| Compound | Space group | Case | Method | Result |
|---|---|---|---|---|
| K4NiP2S8 | P-1 | - | HISS+SOC | calculated band gap 3.67 eV |
| RuRh3Al4 | #123 | on the lattice of RuCo3Al4 | OFR2 | density of states within about 0.2 eV of the Fermi level 0.186 states/eV per atom |
| Mo3W | Pm-3n | - | r²SCAN | volume 16.0 Å³/atom |
| Cr6Al2GaC3 | #12 | - | MACE-MPA-0 (machine-learned potential) | transverse speed of sound in a polycrystal 4.040 km/s; elastic Debye temperature 602.4 K |